BaRhSn in P4/nmm, no. 129, neutral vacant Sn site, Sn-rich
functional: r²SCAN
formation energy: 1.94 eV

CaLa₂Cu₂Pb₂As₄ in P3̄m1, no. 164
functional: r²SCAN
B0: 44 GPa